Simulation summary

1. rhombohedral sodium tin bromide (NaSnBr3) (R3c): r2SCAN+rVV10 minimum principal piezoelectric strain coefficient for a field along the polar axis 18.2 pC/N, max. thickness-shear k² 47.7 %
2. orthorhombic Ba2Zn5O7 (Cmc2_1): r2SCAN meta-GGA minimum principal piezoelectric strain coefficient for a field along the polar axis -26.2 pC/N, max. thickness-shear k² 47.6 %, largest thin-film transverse piezoelectric coefficient e31,f 3.67 C/m2, largest ratio of the squared effective piezoelectric coefficient e31,f to the absolute permittivity 63.8 GPa